Formula  Symmetry  Case  Functional  Remark  Result
bixbyite In2O3  -  N_O–Mg_In, charge +2, spin 1, on the In site with 6 O at a mean 2.19 Å, about C1 symmetry, nucleus: O with 4 In at 2.16 to 2.23 Å, 2.84 Å from the atom with the most spin  HSE06  -  principal ¹⁷O hyperfine value (smallest in size) -1.50 MHz; principal ¹⁷O hyperfine value (middle in size) -3.35 MHz; principal ¹⁷O hyperfine value (largest in size) -8.08 MHz; core-polarization part of the isotropic ¹⁷O hyperfine coupling 2.12 MHz
the reaction CH2OH* → CHOH* + H* on Al/Cu-terminated θ-CuAl2(101)  -  -  rev-vdW-DF2  this method missed its lab check  activation barrier from the adsorbed reactant 1.34 eV
monoclinic HfO2  P2_1/c, #14  Sn_Hf–Nb_Hf, ground-state configuration in each charge state  HSE06  the supercell may bias an open shell's anisotropy; not checked against measurements  slope of the formation energy with tensile biaxial strain in the (001) plane (charge 0) 70 meV/%; slope of the formation energy with tensile strain under uniaxial stress along [100] (charge 0) 13 meV/%
bare rutile GeO2(110)  -  ordered monolayer of the phosphonic acid C10H6F17O3P (R-PO(OH)2 → RPO3H* + H*, R = 1H,1H,2H,2H-perfluorodecyl, H* on a surface anion), 3.74 molecules per nm², 2 per cell  BEEF-vdW on rev-vdW-DF2 geometries  this kind of calculation missed its lab check; sensitive to the slab's thickness; such changes were mostly too negative; a proton has passed between the heads, so the equation gives their average form  change in work function on coating (the step in the vacuum level, with no band bending) -0.62 eV
amorphous mixed oxide of indium, gallium and zinc in the atomic proportions 2:1:2  -  O atom (bonded to 1 In and 3 Zn; 2.88 Å from the defect) at interstitial H (charge +1; as a hydroxyl; nearest metals Zn at 2.5 Å, Ga at 2.5 Å, Zn at 2.5 Å, In at 2.7 Å and In at 2.7 Å)  r2SCAN  not checked against measurements; a learned potential made the glass; includes a lasting rearrangement of the glass; without the cell's charged background, about 0.2 eV higher per unit of positive charge; with the core hole its sign may differ  initial-state O 1s binding-energy shift (relative to its element's mean in the defect-free film) -0.03 eV; initial-state O 1s binding-energy shift (relative to the same atom without the defect) 0.04 eV
amorphous indium zinc oxide with an atomic In:Zn ratio of 1:2  -  O atom (neighbours Zn at 2.01 Å (which has 4 O), Zn at 2.04 Å (5 O), Zn at 2.09 Å (4 O), In at 2.21 Å (5 O)), melt-quench model no. 4, without defects, 1 eV smearing, energy calibration from the experimental ZnO peak position  LAK with a full core hole on r²SCAN geometries  such values missed their lab check; a learned potential made the glass  onset of the O K-edge absorption (where the cross-section reaches 0.25 Mb) 531.62 eV; centroid of the O K-edge absorption (over 528 to 548 eV) 538.07 eV; peak energy of the O K-edge absorption (1st of 3 peaks) 534.0 eV; peak energy of the O K-edge absorption (2nd of 3 peaks) 537.5 eV; peak energy of the O K-edge absorption (3rd of 3 peaks) 541.6 eV
bare InP(110)  -  reaction SiH4(g) → SiH3* + H* (dissociative adsorption; SiH3 goes to the P atom and H to the In atom) at two top atoms that face each other across a trough (bare In and bare P), 1.47 nm² supercell  HSE06-D3(BJ)//r²SCAN+rVV10  not checked against measurements  adsorption energy before reaction (negative if bound) -0.45 eV; reaction energy (from the separated reactants to the product) -0.48 eV
4-atom In cluster adsorbed on Si(111) whose top Si atoms each carry one CH3  -  lowest-energy non-flat-lying structure  r²SCAN+rVV10  -  shortest In-In distance within the cluster 2.87 Å; shortest distance to a surface H atom 3.20 Å; net Bader charge on the cluster 0.05 e; net Hirshfeld spin moment on the cluster 1.9 μB; adhesion energy against the free cluster frozen in this shape (positive if bound) 0.32 eV
bare, unpassivated (10-10) AlN  -  surface Al atom (bonded to 3 N, and to C of the adsorbate; level with the adsorbate-free surface's top heavy atom; one of 2 alike) beside adsorbed Pt(MeCp)Me3 (with a ligand detached from its metal), areal coverage of 1.08 per square nanometer  HSE06 ΔSCF on r²SCAN+rVV10 geometries  its lab check passed, but had no case like this; partly dissociated, with a bond stretched by over 18%  core-level Al 2p3/2 binding-energy shift (relative to the substrate's own line) 0.03 eV
α-cristobalite SiO2(101) in reconstructed form, with surface NH2, after adsorption of 0.6 HCl per nm²  -  1.63 nm² surface cell  r²SCAN+rVV10  the surface is metastable, as it has a lower form  mean Bader charge before the modification (surface N bonded to 1 H of the added atoms) -1.61 e; mean Bader charge after the modification (surface N bonded to 1 H of the added atoms) -1.46 e
amorphous indium gallium oxide with an atomic In:Ga ratio of 2:1  -  O atom (neighbours Ga at 1.83 Å (which has 4 O), In at 2.10 Å (6 O), In at 2.40 Å (5 O); 2.37 Å from the defect) at interstitial H (charge -1; as H on metal; nearest metals In at 1.9 Å, In at 2.0 Å, In at 2.3 Å, Ga at 3.2 Å and In at 3.3 Å)  LAK on r²SCAN geometries  such values missed their lab check; a learned potential made the glass; usually not the lowest form at this charge  quadrupole coupling C_Q of ¹⁷O 4.50 MHz; field-gradient asymmetry η 0.61
formation of surface-bound ethylcyclopentadienyl and SiI2 from adsorbed cyclo[C(CH2CH3)(SiI2)CHCHCHCH] on the mixed Co–Si termination of CoSi2(110)  -  -  rev-vdW-DF2  not checked against measurements; an adsorbate has partly split  reaction energy (each species adsorbed separately) -0.06 eV